Calculated properties

1. amorphous mixed oxide of indium, gallium and zinc in the atomic proportions 3:1:2, O atom (bonded to 1 In and 2 Ga; 2.83 Å from the defect) at an O vacancy with one H 2.8 Å away (charge -1; as H on metal; the missing O was bonded to 2 In, 1 Ga and 1 Zn; the metals nearest to the vacant site are In at 1.5 Å, In at 2.1 Å, Zn at 2.2 Å, Ga at 2.2 Å and Ga at 3.4 Å): HSE06 on r²SCAN geometries (remark: such values missed their lab check; a learned potential made the glass; metals trap two of the electrons, and in HSE06 such forms are almost never as stable as charge +1) C_Q (e²qQ/h) of ¹⁷O 4.30 MHz
2. amorphous indium gallium oxide with an atomic In:Ga ratio of 1:2, O atom (bonded to 2 In and 1 Ga; 3.81 Å from the defect) at interstitial H (charge +1; as a hydroxyl; nearest metals Ga at 2.5 Å, In at 2.6 Å, Ga at 2.7 Å, Ga at 2.8 Å and In at 3.2 Å): r²SCAN (remark: such values missed their lab check; a learned potential made the glass) C_Q (e²qQ/h) of ¹⁷O -3.64 MHz, quadrupolar asymmetry 0.80